Calculated properties

Calculations on (111)-oriented polar orthorhombic Hf0.5Zr0.5O2 (space group Pca2_1) between short-circuited (0001)-oriented ruthenium electrodes (6 cation planes thick, ordered alloy, hcp Ru strained to fit the film, abrupt single-domain model, polarization counted from cubic fluorite, with Hf in place of all the outermost cations at its top interface, polarized toward the top interface) with LDA on r²SCAN+rVV10 geometries (remark: the same calculation in HSE06 missed its lab check) yield an electron Schottky barrier height with polarization pointing away from the interface of 1.50 eV, an electron SBH at the interface on the head side of the polarization vector of 1.59 eV, a p-type Schottky barrier with polarisation pointing away from the interface of 2.46 eV and a depth of the valence-band maximum below the electrode Fermi level (P toward the interface) of 2.37 eV.
Calculations on the band of the Si-O stretch of OH bonded to Si (mixed with the bend of OH bonded to Si; motion of the slab's own bonds; the highest in wavenumber of 3 such; one mode per cell) at the reacting site after the step (O)2Hf(NEtMe)2* + H2O → (O)2Hf(NEtMe)(OH)* + HNEtMe (earlier: Hf(NEtMe)4 binds at O-H and loses NEtMe as HNEtMe, then the grafted group loses NEtMe as HNEtMe to another O-H) on SiO2 (amorphous, surface OH: 4.1 nm⁻²) (1.5 nm² surface cell) with r²SCAN+rVV10 (remark: such values missed their lab check in r2SCAN+rVV10; one small patch, and a learned potential made the glass; the product may have lower forms) yield a harmonic frequency ω of 1052 1/cm.
Calculations on a shorted capacitor of wurtzite Al0.67Sc0.33N (0001) between Ti-ended TiN(111) electrodes (8 cation planes thick, ordered alloy with zigzag chains of the rarer cation, rock-salt TiN strained to fit the film, abrupt single-domain model, with Hf in place of all the outermost cations at its top interface, polarized away from the top interface, planes counted from the interface that the polarization points away from) with r²SCAN+rVV10 (remark: not checked against measurements; the electrode is strained by up to 5.6%) yield a DOS at the Fermi level in cation layer 1 of 0.36 per eV per cation, a DOS at the Fermi level in cation layer 2 of 0.064 per eV per cation, a DOS at the Fermi level in cation layer 3 of 0.0043 per eV per cation, a DOS at the Fermi level in cation layer 4 of 0.00093 per eV per cation, a DOS at the Fermi level in cation layer 5 of 0.00026 per eV per cation and a DOS at the Fermi level in cation layer 6 of 0.00096 per eV per cation.
With TASK on r²SCAN geometries, we obtain for In2O3 (Ia-3) with Sc on 1.56% of the In sites (4.8×10²⁰ cm⁻³) (periodic array of neutral dopants, site beside 6 O, at the undoped r2SCAN lattice, site symmetry 2, no spin-orbit coupling) (remark: not checked against measurements; another form is close in energy, and other methods may prefer it) a root-mean-square matrix element for electron scattering by dopants, multiplied by the cell volume, at wavevector transfer 0.54 Å⁻¹ and 0.99 eV from the band edge of 76 eV Å³.
Calculations on Au_i migration in In1 P1 (path: the lowest for long-range travel, charge +1) with DFT-r2SCAN yield an activation energy for migration of 0.67 eV.
Calculations on interstitial boron in C1 Zr1 (Fm-3m, No. 225) (most stable position, B coordination: 3 C + 1 Zr) with DFT-r2SCAN yield a B vibrational energy ħω (lowest of three modes, frozen host lattice) of 78 meV, a B vibrational energy ħω (middle of three modes, frozen host lattice) of 78 meV and a highest of the three localised-mode energies of boron (frozen host) of 93 meV.
With DD-PBE0 on HSE06 geometries, we obtain for Si on Hf's site next to a vacancy of O in HfO2 (Pca21) (charge -1, spin 1/2, on the O site with 3 Hf at a mean 2.10 Å, about C1 symmetry, nucleus: O with 1 Si at 1.75 Å and 2 Hf at 2.08 to 2.24 Å, 1.75 Å from the atom with the most spin) (remark: the electron may be partly the host's own) a ¹⁷O isotropic hyperfine coupling constant of -16.2 MHz, a ¹⁷O dipolar hyperfine coupling T (A∥ = a_iso + 2T) of -5.55 MHz and a spin density integrated over the atom's Voronoi cell of 0.037 electrons.
With DFT-r2SCAN, we obtain for an extra F atom in amorphous W4N (mean over cells) (remark: not checked against measurements; an unconverged hop may be higher; a cell of the glass isn't fully settled; the settled glass's own saddles weren't calculated, which makes the barrier unsure; a learned potential made the glass) a quantum zero-point correction to the permeation activation energy from molecular F2 gas of 0.02 eV.
Calculations on an oxygen self-interstitial in cubic Y2O3 (Ia-3, No. 206) (charge +2, C1 symmetry, atom: the defect's O, with 2 O and 3 Y as neighbours) with DFT-r2SCAN yield an Einstein frequency along the stiffest axis (all other atoms fixed) of 678 1/cm, an Einstein-oscillator wavenumber ν̃_E for one atom vibrating along its second-stiffest axis in an otherwise rigid lattice of 491 1/cm and an Einstein wavenumber along the softest principal axis (all other atoms fixed) of 239 1/cm.
With ωB97M-V/SMD//B3LYP-D4, we obtain for aqueous Si-O scission with the HF/H3O⁺ pair as the etchant (Si(OH)3-OSi(OSiH3)3 cluster for SiO2) (associative reaction path, 1 M etchant as a preformed complex, 3 added explicit waters) (remark: this method missed its lab check) an electronic energy change from the isolated reactants to the product complex of -52.1 kJ mol⁻¹.
With binary-encounter-Bethe (BEB) theory on G0W0 levels//ωB97X-D3(BJ), we obtain for gaseous Mo(C4H6)(CO)2 (name: (butadiene)dicarbonylmolybdenum) (remark: not checked against measurements) a total ionisation cross section σ_ion for 50 eV electrons of 22.4 Å², a total ionisation cross section σ_ion for 70 eV electrons of 23.7 Å², a total ionisation cross section σ_ion for 100 eV electrons of 23.1 Å², a total ionisation cross section σ_ion for 200 eV electrons of 18.5 Å², a total ionisation cross section σ_ion for 500 eV electrons of 11.0 Å² and a total ionisation cross section σ_ion for 1000 eV electrons of 6.68 Å².
Calculations on near-interface V_Al, Si3N4 on the polar faces of Al0.25Ga0.75N (interface 1, metal-polar (0001) surface of Al0.25Ga0.75N adjoining Si3N4: site 5.8 Å within Al0.25Ga0.75N, bonded to 4 N) with DFT-r2SCAN (remark: one site in one model; a metastable level in HSE06; the defect moves or rebonds away from this site; the same calculation in HSE06 missed its lab check) yield an E(+3/+2) − EV, with EV of Al0.25Ga0.75N of 0.56 eV, an E(+2/+1) − EV, with EV of Al0.25Ga0.75N of 0.42 eV and an E(+1/0) − EV, with EV of Al0.25Ga0.75N of 0.03 eV.